Simulation summary

Crystal, Space group, System, Method, Result
Mo3Rh2Cu3, R32, -, HSE06 hybrid DFT, density of states N(E) averaged over approximately EF ± 0.2 eV 0.552 states/eV per atom
Rb2WClI2Br3, Fmm2, "+1% uniaxial strain along [100], other dimensions held", DFT (PBEsol), density of states N(E) averaged over approximately EF ± 0.2 eV 1.117 states/eV per atom; energy relative to the unstrained structure 0.265 meV atom⁻¹; uniaxial tensile stress (negative in compression) 0.184 GPa
Cu2GeP2, I-42d, on the lattice of Cu2SiP2, r2SCAN meta-GGA, density of states N(E) averaged over approximately EF ± 0.2 eV 0.036 states/eV per atom
TaNb2Cr2N5, Imm2, at 15 GPa, HSE06 hybrid DFT, density of states N(E) averaged over approximately EF ± 0.2 eV 0.278 states/eV per atom; spin polarisation of the electronic states near the Fermi level -13.33 %; maximum local spin moment 2.445 μ_B